Simulation summary

amorphous oxide of Ga and Zn in the atomic ratio 1:1, O atom (bonded to 3 Ga; 3.76 Å from the defect) at an O vacancy holding one H (charge +1; as H on metal; the missing O was bonded to 1 Ga and 2 Zn; nearest metals Zn at 2.0 Å, Ga at 2.1 Å, Zn at 2.3 Å, Ga at 2.9 Å and Ga at 3.2 Å) / HSE06 on r2SCAN geometries (remark: such values missed their lab check; a learned potential made the glass; the sign means little, as η is near 1) / ¹⁷O NMR quadrupolar coupling parameter C_Q: -4.30 MHz
bare W(110), reaction Pt(MeCp)Me3 → Pt(MeCp)Me2* + Me* (dissociative adsorption), 1.13 nm² cell / r2SCAN+rVV10 (remark: crowded by its periodic images) / transition-state interatomic distance of the Pt–C bond broken in the reaction: 2.28 angstrom / minimum possible magnitude of the imaginary frequency at the saddle point: 218 cm-1
C on Si's site with added H near the interface of nitrided SiO2 on 4H-SiC(11-20), 2.3 Å into the 4H-SiC from interface 1 / hybrid DFT (HSE06) (remark: one site in one model; the passivant doesn't stay bonded at the defect) / total spin magnetisation in charge state 0: 1 μB / largest atomic Hirshfeld spin population, on C, charge state 0: 0.47 μB
HfC [Fm-3m], interstitial Fe / RPBE on r2SCAN geometries (remark: not checked against measurements) / heat of solution of Fe from bulk iron: 5.95 eV
amorphous oxide of Ga and Zn in the atomic ratio 5:1, O atom (bonded to 3 Ga at 1.82 to 1.95 Å) (the higher in coupling of 2 such), defect-free, quenched sample 3 / LAK on r2SCAN geometries (remark: such values missed their lab check; a learned potential made the glass) / ¹⁷O NMR quadrupolar coupling parameter C_Q: 5.71 MHz
elementary step SiHCl3* → SiHCl2* + Cl* on the Si termination of NbSi2(10-12) at 5.2 nm⁻² I precoverage, 1.53 nm² cell / rev-vdW-DF2 / Si-Cl separation at the saddle point for the dissociating bond: 2.35 angstrom / absolute value of the transition-state imaginary frequency, frozen slab: 100 cm-1 / net Bader charge of the adsorbate at the transition state: -0.44 e / zero-point energy correction to the forward activation energy: -0.03 eV
Ti(OiPr)4 adsorbed on fluorinated bixbyite In2O3(111), with 3.4 bridging F per nm², coverage 0.56 per nm², intact / r2SCAN+rVV10 (remark: a bond of the surface opens) / shortest adsorbate–surface O–In distance: 2.25 angstrom / shortest adsorbate–surface Ti–O distance: 2.10 angstrom / largest change in titanium-oxygen bond length on adsorption: 0.119 angstrom / largest change in carbon-oxygen bond length on adsorption: 0.037 angstrom
amorphous oxide of In and Zn in the atomic ratio 5:1, O atom (of a hydroxyl; neighbours In at 2.18 Å (which has 6 O), In at 2.29 Å (6 O), In at 2.56 Å (6 O); H at 0.975 Å; 0.97 Å from the defect) at interstitial H (charge +1; as a hydroxyl; nearest metals Zn at 2.5 Å, In at 2.6 Å, In at 2.7 Å, In at 2.9 Å and In at 3.1 Å) / LAK with a full core hole on r2SCAN geometries (remark: such values missed their lab check; a learned potential made the glass) / change in oxygen K-edge X-ray absorption onset energy from that of the same atom without the defect: 2.05 eV / E_centroid(with defect) − E_centroid(without defect) for the same atom's O K-edge absorption: 0.95 eV
diamond cubic Si [Fd-3m], gold–indium complex (Au_Si–In_Si), charge 0, spin 1, about C3v symmetry, nucleus: Si with 4 Si at 2.35 to 2.36 Å, 7.73 Å from the atom with the most spin, mean of 6 alike / PBEsol on HSE06 geometries (remark: the ground state is unsure; the isotropic part lacks core polarization) / ²⁹Si Fermi contact term: -2.83 MHz / A_dip(²⁹Si) (A∥ = A_iso + 2A_dip): -0.93 MHz
migration of O vacancies along the (101) twin boundary in the monoclinic phase of HfO2, charge 0 / DFT (r2SCAN) (remark: this method missed its lab check; not relaxed in its magnetic state) / ΔE_seg (reference: same defect in bulk HfO2, negative = segregation favored): -0.83 eV
B4 ZnO, copper–lithium complex (Cu_Zn–Li_i), charge +1, C1 symmetry / HSE06 at r2SCAN's lattice / defect bond length d_Li-O (shortest): 1.870 angstrom
reaction Ni(CH2CHCH)* → Ni* + CH2CHCH* on Ni/Si-terminated NiSi(010) (axes b < a < c) / optB88-vdW//rev-vdW-DF2 (remark: this method puts whole depositions too far uphill) / energy of reaction with all species adsorbed separately: -0.11 eV
4H-SiC, arsenic–titanium complex (As_Si–Ti_Si), 4H polytype, charge 0, spin 1/2, on the hexagonal site of Si and the quasi-cubic site of Si, about Cs symmetry, nucleus: Si with 4 C at 1.85 to 1.91 Å, 2.96 Å from the atom with the most spin, mean of 2 alike / hybrid DFT (HSE06) (remark: the isotropic part lacks core polarization) / ²⁹Si Fermi contact term: -10.7 MHz / A_dip(²⁹Si) (A∥ = A_iso + 2A_dip): -0.65 MHz
h-BN [P63/mmc], C on N's site next to C on N's site, at the measured lattice, charge -1, spin 1/2, about C2v symmetry, nucleus: B with 1 N at 1.47 Å and 2 C at 1.48 Å, 1.48 Å from the atom with the most spin / DD-PBE0 on HSE06 geometries / isotropic hyperfine parameter a for ¹¹B: -22.7 MHz / b(¹¹B) (A∥ = a + 2b): -3.76 MHz / ¹¹B quadrupolar coupling constant CQ: 3.99 MHz / local spin population from Voronoi analysis: -0.040 electrons
loss of Cl from SiH2Cl2* giving SiH2Cl* + Cl* on Si-terminated MnP-type RhSi(011), axes b < a < c, pre-dosed with 12.6 Si per nm², 1.58 nm² cell / harmonic transition-state theory on rev-vdW-DF2 (remark: this method missed its lab check on clean surfaces' barriers; the search may have missed a lower arrangement of the layer) / log10 of the forward rate constant in s⁻¹ at 200 °C: 6.3 / log10 of the forward rate constant in s⁻¹ at 300 °C: 7.3 / log10 of the forward rate constant in s⁻¹ at 400 °C: 8.1 / log10 of the reaction probability per incident gas molecule at 300 °C: -5.0
a bilayer of α-In2Se3-type In2Te3 (fourfold side down) in AbBcA BaAcB stacking, sites lettered from the bottom, anions in capitals / optB86b-vdW (remark: not checked against measurements; rough, as the gap is nearly or fully closed; a layer's own planes slip at some shifts, so it may keep its form only by symmetry; sensitive to the choice of valence shells) / van der Waals gap (distance between facing atomic planes): 3.145 angstrom
homogeneous gas-phase protolytic reaction between BBr3 and CH3CH2OH producing BBr2OCH2CH3 and HBr / transition-state theory with Eckart tunneling on r2SCAN-D4//ωB97X-D3(BJ) (remark: the same calculation in ωB97M-V missed its lab check on rates) / log10 k_HPL at 100 °C (k in cm³/molecule/s): -13.8 / log10 k_HPL at 200 °C (k in cm³/molecule/s): -14.0 / log10 k_HPL at 300 °C (k in cm³/molecule/s): -14.1 / log10 k_HPL at 400 °C (k in cm³/molecule/s): -14.1
HF2⁻ attack on a GeH2(SiH3)-SiH3 cluster representing SiGe with Ge–Si bond rupture in aqueous medium, 4 further explicit waters, etchant at 1 mol/L, direct path with no adduct / ωB97M-V/C-PCM//B3LYP-D4 (remark: this method missed its lab check; ωB97M-V's barriers for Ge and SiGe are far above those from measured etch rates) / maximum Gibbs energy rise from the reactants or any minimum to a later transition state at 25 °C: 157.9 kJ mol⁻¹ / base-10 logarithm of the per-bond Eyring rate in s⁻¹ at 25 °C and an etchant concentration of 1 mol L⁻¹: -14.9
Mg3CdTe4 [P-43m], carbon in an interstitial position, an ordered alloy / r2SCAN+rVV10 (remark: the spin is unsure; a lower state may be missing) / C local moment for q = +3 (PAW sphere): 0.44 μB / C local moment for q = +1 (PAW sphere): 0.42 μB / C local moment for q = 0 (PAW sphere): 0.64 μB / C local moment for q = -1 (PAW sphere): 0.38 μB
(101) surface of α-cristobalite SiO2 with 4.9 Q³ silanols/nm², band of the Hf-Cl stretch of Cl bonded to Hf (the higher in wavenumber of 2 such; one mode per cell) at the reacting site after the step O-HfCl3* + N2H4 → O-HfCl2(NHNH2)* + HCl (earlier: HfCl4 binds at O-H and loses Cl as HCl), 1.6 nm² cell / DFT (PBEsol) (remark: not checked against measurements; another conformer than in r2SCAN+rVV10; the product may have lower forms; less sure, as it couples to atoms that were held) / IR intensity per cell with the field normal to the surface: 5.8 km/mol
Os [P63/mmc], interstitial F, most stable site, F next to 4 Os, F taken from F2 gas / PBEsol on rescaled r2SCAN geometries (remark: not checked against measurements) / solution energy without ZPE correction: 5.28 eV / energy of solution corrected for zero-point vibrations using r2SCAN frequencies: 5.36 eV
H-abstraction step of adsorbed Mo((CH3)3CN)2(N(CH3)2)2 on Mo(110) at an B areal density of 24.0 nm⁻², yielding Mo((CH3)3CN)2(CH3NCH2)(N(CH3)2)* and H*, 1.75 nm² cell / r2SCAN+rVV10//rev-vdW-DF2 (remark: the same calculation in rev-vdW-DF2 missed its lab check on clean surfaces' barriers; the search may have missed a lower arrangement of the layer) / activation energy from the adsorbed reactant: 0.89 eV / transition-state energy relative to the gas-phase reactant: -3.49 eV
VSi2 [P6_222], isolated [0001] nanowire with a diameter of 0.82 nm, made, 27 atoms per repeat, as V9Si18 / DFT (r2SCAN) (remark: magnetic here, unlike the bulk, perhaps spuriously) / largest local magnetic moment on any atom: 1.80 μB / algebraically smallest magnetic moment on any atom (largest moment defined as positive): -1.48 μB / Σμ_i over all atoms in the 27-atom cell: 2.94 μB
Rh [Fm-3m], cobalt on a rhodium site at a coherent twin boundary (CTB) on (111) / RPBE on r2SCAN geometries (remark: not checked against measurements) / ΔE_seg at the r2SCAN-preferred site near the fault (not the lowest-energy site in the present method), negative if bound: -0.039 eV